First-principles data

1. Rb2ReBr2Cl4 (No. 139): r2SCAN+rVV10 electric field gradient (EFG) V_zz at rubidium nuclei 0.60 ×10²¹ V/m², EFG asymmetry (Rb) 0.00, Rb quadrupolar coupling constant C_Q (absolute value) 1.93 MHz, maximum rubidium nuclear quadrupole resonance (NQR) frequency 0.964 MHz, electric field gradient (EFG) V_zz at rhenium nuclei 7.31 ×10²¹ V/m², EFG asymmetry (Re) 0.00
2. Cu2FeSiS4 (No. 121): HSE06 calculated E_g^dir 2.63 eV